Within r2SCAN+rVV10, the reaction O-SiH(NMe2)2* + N2O → O-Si(NMe2)2(OH)* + N2 (oxidant's insertion; following O-H* + SiH(NMe2)3 → O-SiH(NMe2)2* + HNMe2; the grafted Si is bonded to one O of the surface) on α-cristobalite SiO2(101) terminated by 4.9 non-geminal single silanol groups per nm² (1.63 nm² slab cell) (remark: not checked against measurements) is found to have an activation barrier (from the adsorbed state) of 2.07 eV, a transition-state energy (relative to the separated reactants) of 1.73 eV, a reverse barrier (from the adsorbed products) of 5.87 eV and an overall barrier (largest rise from any state to a later one, desorption included) of 2.07 eV.
The etch step (*Si)SiBr3 + HBr(g) → *SiH + SiBr4(g) (HBr breaking the last Si-Si back bond; once the site has reacted with 2 HBr) on Si(100)-2×1 with the dangling bond of every dimer atom saturated by one H (periodic slab with a lateral area of 1.18 nm²) was studied in rev-vdW-DF2//r2SCAN+rVV10 (remark: r2SCAN+rVV10 missed its lab check on barriers; a lower path may exist), where its activation barrier (from the adsorbed state) equals 1.66 eV, its transition-state energy (relative to the separated reactants) equals 1.44 eV and its overall barrier (largest rise from any state to a later one, desorption included) equals 1.66 eV.